Calculations on an O atom (bonded to 4 In at 2.11 to 2.38 Å) in InGaZnO₄ in a low-density amorphous state at 5.24 g/cm³ (melt-quench model no. 2, without defects) with r2SCAN with semicore states (remark: such values missed their lab check; a learned potential made the glass) yield a NQCC C_Q for ¹⁷O of 2.70 MHz.